Crystal & Space group & System & Theory & Remark & Result \\
\hline
an extra La atom in hydrogenated amorphous silicon carbonitride (SiCN:H) with 21% H & - & mean over cells' lowest sites & DD-PBE0 on r2SCAN geometries & not checked against measurements; the glass is a bond-switching model; the guest binds to a flaw of the glass in some cells & charge-state transition level (3+/+) referenced to the VBM 0.75 eV; charge-state transition level (+/0) referenced to the VBM 3.24 eV \\
wurtzite GaN & - & $\mathrm{Mn_{Ga}}$–$\mathrm{In_{Ga}}$ complex, charge +2, spin 1, about C1 symmetry, nucleus: Ga with 4 N at 1.92 to 2.04 Å, 3.24 Å from the atom with the most spin, mean of 2 alike & PBEsol on HSE06 geometries & - & nuclear quadrupole coupling constant (NQCC) of gallium-69 31.3 MHz; atomic spin population (Voronoi partitioning) 0.010 electrons \\
InGaZnO$_{4}$ (amorphous, surface OH: 6.9 nm⁻²) & - & band of the O-H stretch of hydrogen-bonded OH bonded to Si (one mode per cell) at the reacting site after the step O-Si(SiCl3)Cl2* + H2O → O-Si(SiCl3)Cl(OH)* + HCl (earlier: Si2Cl6 binds at O-H and loses Cl as HCl; SiCl3 = trichlorosilyl), computational cell 1.2 nm² in area & rev-vdW-DF2 & one small patch, and a learned potential made the glass; the product may have lower forms & bond length averaged over the stretching bonds 1.008 Å \\
SiF$_{3}$CH$_{3}$/NiSi(010) (Ni/Si-terminated, axis convention b < a < c) & - & - & detailed balance with unit sticking on rev-vdW-DF2 & this method missed its lab check on binding energies & desorption rate constant at 200 °C, log10(k/s⁻¹) 13.0; desorption rate constant at 300 °C, log10(k/s⁻¹) 13.4; desorption rate constant at 400 °C, log10(k/s⁻¹) 13.5 \\
diffusion of the Ge interstitial or interstitialcy along the Σ5 (001) twist grain boundary in diamond-cubic Si & - & charge 0 & r2SCAN meta-GGA & not checked against measurements & migration barrier E$_{m}$, [310] direction 1.65 eV; migration barrier E$_{m}$, [$\bar{1}$30] direction 1.70 eV; minimum migration barrier over directions, relative to the bulk value 1.19 eV; migration barrier in the easiest direction minus the bulk's, plus the segregation energy -0.55 eV \\
monoclinic HfO$_{2}$ & P2$_{1}$/c, monoclinic & $\mathrm{H_{i}}$–$\mathrm{Ta_{Hf}}$ complex, charge +1, spin 1/2, about C1 symmetry, nucleus: Ta with 7 O at 2.06 to 2.19 Å and 1 H at 2.35 Å, part of the defect and with the most spin & HSE06 hybrid DFT & this charge is never the stable one & atomic spin population (Voronoi partitioning) 0.685 electrons; spin-up minus spin-down s occupation in the atom's PAW sphere 0.080 electrons; p-orbital spin population in the atom's PAW sphere 0.002 electrons; d contribution to the site's PAW-sphere spin magnetisation 0.681 electrons; f-electron spin density integrated over the atomic PAW sphere 0.001 electrons \\
reaction HCOOH* → CHOH* + O* on Ru(10$\bar{1}$5) precovered with 1.2 DMBD per nm² & - & 1.69 nm² cell, dmbd: 2,3-dimethylbutadiene & harmonic transition-state theory on RPBE//rev-vdW-DF2 & any barrier to entering the layer is left out & log10(s$_{r}$) at 300 °C, with s$_{r}$ the reactive sticking coefficient without blocking by the layer -6.3 \\
amorphous indium-zinc oxide (1:2 In:Zn) & - & In atom (bonded to 6 O; 3.81 Å from the defect) at an O vacancy holding two H (charge 0; as two H on metals; the missing O was bonded to 2 In and 2 Zn; nearest metals In at 2.1 Å, Zn at 2.2 Å, Zn at 2.4 Å, In at 2.8 Å and Zn at 3.0 Å) & r2SCAN meta-GGA & such values missed their lab check, which had only other elements; a learned potential made the glass; includes a lasting rearrangement of the glass & ¹¹⁵In nuclear quadrupole coupling constant (C_Q) -184 MHz; electric field gradient asymmetry parameter 0.69 \\
amorphous In-Ga-Zn-O (In:Ga:Zn = 2:1:3) & - & O atom (bonded to 2 In, 1 Ga and 1 Zn; 2.45 Å from the defect) at an O vacancy holding one H (charge -1; as H on metal; the missing O was bonded to 2 In, 1 Ga and 1 Zn; nearest metals In at 1.8 Å, In at 2.2 Å, Ga at 2.4 Å, Zn at 2.8 Å and Zn at 3.4 Å) & LAK on r2SCAN geometries & such values missed their lab check; a learned potential made the glass; it may ionize in a larger cell; metals trap two of the electrons, and in HSE06 such forms are almost never as stable as charge +1; includes a lasting rearrangement of the glass; the sign means little, as η is near 1 & C_Q(¹⁷O) -1.44 MHz \\
single Nb atom on free-standing ML 1T-HfSe$_{2}$ with a top-bottom Se vacancy pair at the shortest possible separation & - & - & HSE06+rVV10 on r2SCAN+rVV10 geometries & not checked against measurements; the empty opening is metastable & penetration barrier through the sheet from the landing site 1.44 eV \\
gas-phase dissociative ionization e⁻ + In(NH2)(NHtBu)2 → In(NH2)(NHtBu)⁺ + NHtBu + 2 e⁻ & - & - & ωB97M-V//ωB97X-D3(BJ) & not checked against measurements & thermochemical onset at 0 K 9.09 eV \\
amorphous indium-zinc oxide (1:1 In:Zn) & - & In atom (bonded to 5 O at 2.09 to 2.35 Å), no defects, quench #6 & r2SCAN meta-GGA & such values missed their lab check, which had only other elements; a learned potential made the glass & ¹¹⁵In nuclear quadrupole coupling constant (C_Q) -130 MHz; electric field gradient asymmetry parameter 0.80 \\
4H-SiC & P6$_{3}$mc, hexagonal & $\mathrm{H_{i}}$–$\mathrm{V_{C}}$ complex, at the h site of C, total magnetic moment 1 μ_B for q = +2 and 0 μ_B for q = +1, metastable configuration for q = +1 & HSE06 hybrid DFT & one charge is never the lowest (negative U); from an extrapolated curve; such barriers missed their lab check, and real ones can be far lower & classical activation energy for hole capture at charge +1, from the CC diagram 0.01 eV \\
isolated Mo adatom on Al(111) whose top layer contains Ga at a fraction of 1/4 & - & - & transition-state theory on r2SCAN+rVV10 & not checked against measurements; the adatom is metastable, as it's lower once it enters or rearranges the surface; functionals disagree on its spin; the added element's arrangement is assumed & hopping rate per path in the easiest direction at 25 °C 1.7e+10 s⁻¹; hopping rate per path in the easiest direction at 100 °C 5.1e+10 s⁻¹; hopping rate per path in the easiest direction at 250 °C 1.8e+11 s⁻¹ \\
atomic nickel adsorbed on a freestanding buckled honeycomb monolayer of antimony & - & - & dielectric-dependent range-separated hybrid r2SCAN & depends on the cell's size; such values missed their lab check & charge-state transition level (+/0) referenced to the VBM 0.27 eV; charge-state transition level (+/0) under the CBM 2.26 eV; (+1/0) charge transition level relative to the vacuum level -5.36 eV \\
SiO$_{2}$ (amorphous, surface OH: 4.1 nm⁻²) & - & band of the Si-O stretch of OH bonded to Si (mixed with the motion of the slab's own bonds; bend of OH bonded to Si; the higher in wavenumber of 2 such; one mode per cell) at the reacting site after the step O-H* + O-Si(nPr)Cl2* → (O)2Si(nPr)Cl* + HCl (earlier: Si(nPr)Cl3 binds at O-H and loses Cl as HCl), computational cell 1.5 nm² in area & DFT (PBEsol) & one small patch, and a learned potential made the glass; the product may have lower forms & bond length averaged over the stretching bonds 1.608 Å \\
MoBr$_{4}$ on C$_{2}$H$_{5}$-precovered Mo(110) (3.6 C$_{2}$H$_{5}$/nm²) & - & slab area 1.12 × 10⁻¹⁴ cm² per cell & r2SCAN+rVV10//rev-vdW-DF2 & the same calculation in rev-vdW-DF2 missed its lab check on clean surfaces; an adsorbed state may be short-lived & ΔE$_{ads}$ (negative for stable adsorption) -5.12 eV \\
protonolysis reaction GeH$_{3}$OCH$_{3}$(g) + CH$_{3}$OH(g) → GeH$_{2}$(OCH$_{3}$)$_{2}$(g) + H$_{2}$(g) & - & - & PBE0-D3(BJ)//ωB97X-D3(BJ) & the same calculation in ωB97M-V missed its lab check on activation energies & ΔH‡ (298 K, singlet path, vs. separated reactants) 130.3 kJ mol⁻¹ \\
dimerized Ge(100) (2×1) with a single Cl chemisorbed on every dimer atom & - & one impact of a neutral 50 eV Ar atom, along the surface normal, aimed 0.1 Å off the midpoint of the widest opening between the top atoms, line of flight 0.09 Å from Ge 2.6 Å down and 1.91 Å from Ge 4.0 Å down from the top, substrate at 0 K & r2SCAN molecular dynamics & not checked against measurements; the slab is thin for this impact; one trajectory, not a mean & reflected Ar kinetic energy 4.12 eV; scattered Ar energy normalized to its incident energy 8.2 %; kinetic energy of the Ge ejected from the back 25.43 eV; exit angle of the Ge ejected from the back (from the normal) 1 degrees; outgoing angle of the reflected argon atom with respect to the surface normal 5 °; scattering angle θ of reflected argon (from the direction of incidence) 175 ° \\
clean InAs (111)B substrate with the (2×2) surface structure & - & reaction Ga(CH3)3(g) → Ga(CH3)2* + CH3* (dissociative adsorption) at two atoms of one trimer (bare As and bare As), slab model with a 1.92 nm² lateral cell & rev-vdW-DF2//r2SCAN+rVV10 & not checked against measurements; other bonds change too & E$_{rxn}$ (product vs. separated reactants) 0.33 eV \\
Al(CH$_{3}$CH(CH$_{2}$)CH$_{3}$)2(Me-amd) on Al/Rh-terminated RhAl(110) & - & Me-amd: N,N'-dimethylacetamidinate & detailed balance with unit sticking on rev-vdW-DF2 & this method missed its lab check on binding energies & desorption rate constant at 200 °C, log10(k/s⁻¹) 0.3 \\
C-type Y$_{2}$O$_{3}$ & - & $\mathrm{V_{Y}}$ center, Y site in a shell of 6 O, mean radius 2.28 Å, charge states +1 and 0 with net moments of 2 μB and 1 μB respectively & HISS & - & mass-weighted atomic displacement between the relaxed +1 and 0 charge states 2.78 amu^½ Å; largest shift in atomic position between the relaxed +1 and 0 charge states 0.18 Å \\
Ti3SiC2 & P63/mmc & Li migration by the vacancy mechanism, on Si's site, paired with a vacancy of Si & PBEsol on r2SCAN geometries & the same calculation in r2SCAN missed its lab check; diffusion in real samples may be far faster & Q with thermal equilibrium vacancies (relative to bulk Si) 3.39 eV \\
alpha-Al$_{2}$O$_{3}$ & - & $\mathrm{Ga_{Al}}$–$\mathrm{C_{Al}}$ complex, minimum-energy configuration at every charge state & r2SCAN meta-GGA & not checked against measurements & lowest eigenvalue of the elastic dipole tensor in charge state +1, with the Fermi level at the VBM (positive for lattice expansion) 1.2 eV; intermediate principal component of the defect elastic dipole in charge state +1, Fermi energy at the valence-band maximum, positive for a defect that expands the host 2.0 eV; highest principal component of the elastic dipole tensor, P$_{max}$ (charge state +1, Fermi level at the valence band maximum, positive for expansion of the host) 19.5 eV \\